DFT results

We ran PBEsol on Ti2SbP in P6_3/mmc (on the lattice of Zr2SbP) and found that its density of states within about 0.2 eV of the Fermi level is 0.501 states/eV per atom.
We ran PET-OMAD-S (machine-learned potential) on Nb3TaTi2 in Cmmm and found that its lowest optical phonon at the zone centre (negative if imaginary) is 61.96 cm⁻¹.